compound	symmetry	case	method	remark	result
In-Ga-Zn oxide (amorphous, 2:1:3 metal atomic ratio)	-	In atom (bonded to 6 O; 3.53 Å from the defect) at an O vacancy holding one H (charge -1; as H on metal; the missing O was bonded to 2 In, 1 Ga and 1 Zn; nearest metals In at 1.8 Å, In at 2.2 Å, Ga at 2.4 Å, Zn at 2.8 Å and Zn at 3.4 Å)	r2SCAN meta-GGA	not checked against measurements; a learned potential made the glass; it may ionize in a larger cell; metals trap two of the electrons, and in HSE06 such forms are almost never as stable as charge +1; includes a lasting rearrangement of the glass; without the cell's charged background, about 0.2 eV higher per unit of positive charge; with the core hole its sign may differ	In 1s XPS binding energy shift (initial-state approximation) referenced to the mean of all In sites in the defect-free film 0.22 eV; In 1s binding energy shift in the initial-state approximation, relative to the same atom without the defect 0.03 eV
short-circuited Ru(0001)/ZrO$_2$(111)/Ru(0001) capacitor with a polar Pca2_1 film	-	6 cation planes thick, hcp Ru strained to fit the film, abrupt single-domain model, polarization counted from cubic fluorite, with 1/2 O added for each outermost cation at its top interface, polarized away from the top interface, at the interface that the polarization points away from	r2SCAN+rVV10	not checked against measurements	areal density of O(film)–Ru(electrode) contacts 21.9 per nm²; smallest interatomic separation between film-side O and electrode-side Ru 2.00 Å; ⟨d⟩ of O(film)–Ru(electrode) contacts 2.14 Å; areal density of Zr(film)–Ru(electrode) contacts 24.1 per nm²; smallest interatomic separation between film-side Zr and electrode-side Ru 3.14 Å; ⟨d⟩ of Zr(film)–Ru(electrode) contacts 3.57 Å
hydroxylated hexagonal La$_2$O$_3$(0001) surface at a coverage of 10.0 OH nm⁻²	-	Zr atom (in C4H13N2OZr; bonded to 2 N and O, and to 3 O of the surface) of the adsorbed product of the step O-Zr(NMe2)3* + H2O → O-Zr(NMe2)2(OH)* + HNMe2 (earlier: Zr(NMe2)4 binds at O-H and loses NMe2 as HNMe2), at a coverage of 0.83/nm²	r2SCAN+rVV10	one of several forms of this termination; the surface is metastable, as it has a lower form; the product may have lower forms	d$_{min}$(Zr–N) 2.10 Å; max. Zr-N bond distance 2.19 Å; Zr–O bond length 2.11 Å; shortest Zr(adsorbate)–O(surface) bond length 1.99 Å; maximum Zr–O bond distance to the substrate 2.39 Å; vertical offset Δz from the highest non-H atom of the pre-adsorption surface 1.2 Å
bilayer of WSiGeN4 (N-Ge-N-W-N-Si-N from the bottom) on MoSi2N4 in AbBcBbA CbBaBbC stacking	-	stacking listed bottom to top, anions in uppercase, layers strained to a common in-plane lattice constant	r2SCAN+rVV10	not checked against measurements	valence band maximum at the Γ point with respect to the top-surface vacuum level -4.833 eV; fraction of the VBM probability density in layer 1 from the bottom 96 %; fraction of the VBM probability density in layer 2 from the bottom 4 %; conduction band edge at K with respect to the vacuum level above the slab -3.143 eV; fraction of the CBM state localized on layer 1 from the bottom 100 %; fraction of the CBM state localized on layer 2 from the bottom 0.00 %
monoclinic zirconium dioxide	-	(La$_{\mathrm{Zr}}$ + N$_{\mathrm{O}}$) complex, charge +1, spin 1/2, on the O site with 3 Zr at a mean 2.09 Å, about C1 symmetry, nucleus: La with 6 O at 2.24 to 2.44 Å and 1 N at 2.94 Å, part of the defect, 2.94 Å from the atom with the most spin	HSE06 hybrid DFT	the isotropic part lacks core polarization	isotropic HFCC for lanthanum-139 -1.81 MHz; anisotropic HF constant b of ¹³⁹La (defined by A∥ = a + 2b) 1.11 MHz
reaction Ir(EtCp)(cod)* + H* → Ir(cod)* + EtCpH* on Ir(211)	-	EtCpH: 1-ethylcyclopentadiene, cod: 1,5-cyclooctadiene	harmonic transition-state theory on optB88-vdW//rev-vdW-DF2	the same calculation in rev-vdW-DF2 missed its lab check on barriers; an adsorbate's ring lies on the surface, and has nearly left its metal; the saddle is only one stage's, and another may be higher; the barrier may be far too high, as the path may not begin at the reactant's lowest pose; DFT didn't follow the whole path	log10 of the forward rate constant in s⁻¹ at 200 °C, per site at unit coverages -2.1; log10 of the forward rate constant in s⁻¹ at 300 °C, per site at unit coverages 0.6; log10 of the forward rate constant in s⁻¹ at 400 °C, per site at unit coverages 2.5
hydroxylated rutile SnO$_2$(110) with 4.7 terminal and 4.7 bridging OH groups per nm²	-	reaction OH* + AcOH → OAc* + H2O (surface group's replacement), 1.29 nm² surface cell	transition-state theory on r2SCAN+rVV10	not checked against measurements; sensitive to the slab's thickness	log₁₀ of the rate of crossing the barrier from the gas, per free site, in s⁻¹, at p = 1 Torr and T = 100 °C -2.7; log₁₀ of the rate of crossing the barrier from the gas, per free site, in s⁻¹, at p = 1 Torr and T = 200 °C -2.2; log₁₀ of the rate of crossing the barrier from the gas, per free site, in s⁻¹, at p = 1 Torr and T = 300 °C -1.9; log₁₀ of the rate of crossing the barrier from the gas, per free site, in s⁻¹, at p = 1 Torr and T = 400 °C -1.6; log10 k$_{ads}$→TS (k in s⁻¹) at 100 °C 0.2; log10 k$_{ads}$→TS (k in s⁻¹) at 200 °C 2.6
rebonded SB-stepped Si(001)-2×1 surface (otherwise bare)	-	reaction CH3* + H* → CH4(g) (recombinative desorption) at the two atoms of the upper terrace's last dimer (Si-CH3 and Si-H), 4.73 nm² surface cell	rev-vdW-DF2//r2SCAN+rVV10	not checked against measurements; other bonds change too; the steps were kept buckled, though a level form with spins is lower in some methods	reaction energy with products at infinite separation 1.54 eV
hexagonal SiC (4H, P6₃mc) with 3.0×10²¹ Be atoms/cm³ occupying 6.25% of the Si positions	-	dopants: neutral and periodic, site: hexagonal, neighbors: 4 C, lattice: undoped r2SCAN, site symmetry: 3m, SOC: off	HSE06 on r2SCAN geometries	not checked against measurements; another form is close in energy, and other methods may prefer it; its carriers are neither clearly free nor bound	doping-induced conduction band edge shift (aligned at the host cores) 0.267 eV; unfolded spectral weight of the conduction band minimum 98 %; projection of the CBM state onto Be 0.6 %
WCl$_5$ adsorbed at the bare (110) facet of GaAs	-	molecular adsorption, coverage 0.74 nm⁻²	r2SCAN+rVV10	-	surface deformation energy 0.35 eV; deformation energy of the adsorbate 0.99 eV; interaction energy of adsorbate and substrate frozen in their adsorbed geometries -3.09 eV; nonlocal vdW term of the adsorption energy -0.53 eV; ΔZPE of adsorption 0.01 eV; highest harmonic wavenumber of the adsorbate 381 cm⁻¹
Ru(EtCp)2 adsorbed on bare β-Si3N4(0001)	-	molecular adsorption, coverage 0.67 nm⁻²	ωB97M-V//r2SCAN+rVV10	not checked against measurements; partly dissociated, with a bond stretched by over 18%; the surface is metastable, as it has a lower form	binding energy to the surface (negative if bound) -3.42 eV
amorphous Ga-Zn-O (Ga:Zn = 5:1) containing one interstitial O$_2$ molecule	-	void-adjacent site where it sits as triplet O$_2$ in charge state 0, neither O bonded to a metal, E$_F$ at the CBM, relative to O$_2$ gas	HSE06 hybrid DFT	a learned potential made the glass; not checked against measurements, and a related check on crystals missed; without dispersion; one site in one model	defect formation energy E^f[X^q] for q = 0 1.09 eV; defect formation energy E^f[X^q] for q = -1 0.19 eV; defect formation energy E^f[X^q] for q = -2 -0.70 eV
aluminum nitride	-	point defect As$_{\mathrm{N}}$, μ$_{tot}$(q = +3) = 1 μB, μ$_{tot}$(q = +2) = 2 μB	r2SCAN meta-GGA	the spin is unsure; one charge would lose its carrier to a band; this method missed its lab check	(+3/+2) CTL above the VBM -0.37 eV; (+3/+2) CTL below the CBM 5.27 eV
the reaction chd* → cyclo[CH2CHCHCHCHCH]* + H* on Ru(0001) precovered with 5.9 Cl per nm²	-	1.02 nm² cell, chd: 1,3-cyclohexadiene	harmonic transition-state theory on RPBE//rev-vdW-DF2	the reactant is unbound in this method, so this means little	log10 k$_{fwd}$ (s⁻¹) at 200 °C 11.1; log10 k$_{fwd}$ (s⁻¹) at 300 °C 11.4; log10 k$_{fwd}$ (s⁻¹) at 400 °C 11.7
polar orthorhombic HfO$_2$ (space group 29) with cation-site Sr at 6.25% and compensating O vacancies on 3.12% of the O sublattice	-	(001) thin film, in-plane biaxial strain +2%, one Hf$_{30}$Sr$_2$O$_{62}$ quasirandom supercell, homogeneous ferroelectric switching with the path passing through the tetragonal polymorph	HSE06 on r2SCAN+rVV10 geometries	not checked against measurements; the tetragonal structure is distorted; the reversed state isn't stable	activation energy to reach the tetragonal phase 26.4 meV per formula unit
titanium dioxide	I4$_1$/amd	anatase-type lattice, tensile strain along [001] under uniaxial stress, other stresses relaxed	r2SCAN meta-GGA	-	true stress at 1% elongation 1.19 GPa; true stress at 2.5% elongation 2.90 GPa; true stress at 5% elongation 5.62 GPa; true stress at 7.5% elongation 8.14 GPa; true stress at 10% elongation 10.6 GPa; true stress at 12.5% elongation 12.9 GPa